Within r²SCAN+rVV10, H-covered Al(100) at a coverage of 25.1 H atoms/nm², starting from the clean surface (surface area of 1.27 nm² per cell) (remark: a rebuilt layer, which a real surface needn't reach; from a provisional projection) is found to have a mean Al–Al back-bond ICOHP before modification (intact bonds, lifted surface Al bonded to 5 added H) of -2.58 eV and an avg. ICOHP, intact back bonds to Al (modified surface, lifted surface Al bonded to 5 added H) of -0.55 eV.

Within r²SCAN+rVV10, fluorinated α-Al2O3(0001), with 15.3 bridging F per nm², after adsorbing 1.5 HF per nm² (1.37 nm² cell) (remark: a rebuilt layer, which a real surface needn't reach; from a provisional projection) is found to have an ICOHP before modification, averaged over the intact back bonds between Al and lifted surface O bound to 2 added H of -4.21 eV and a post-modification average ICOHP of the intact back-bonds to Al from a raised surface O coordinated to 2 added H of -4.23 eV.

Within r²SCAN+rVV10, AlN(10-10), with one F on each top Al and one H on each top N, after adsorbing 2.2 HF per nm² (surface area of 0.93 nm² per cell) (remark: a rebuilt layer, which a real surface needn't reach; from a provisional projection) is found to have an initial mean ICOHP of intact N–Al backbonds, surface N later bonded to 1 added H of -5.67 eV and a final-state average ICOHP of the unbroken back bonds to Al of surface N atoms having 1 added H neighbors of -5.54 eV.

Br-adsorbed NiAl(110) (θ = 4.3 Br/nm², initially adsorbate-free surface) (surface area of 0.92 nm² per cell) was studied in r²SCAN+rVV10 (remark: from a provisional projection), where its initial mean ICOHP of intact Ni–Al backbonds, surface Ni later bonded to 1 added Br equals -1.56 eV and its final-state average ICOHP of the unbroken back bonds to Al of surface Ni atoms having 1 added Br neighbors equals -1.44 eV.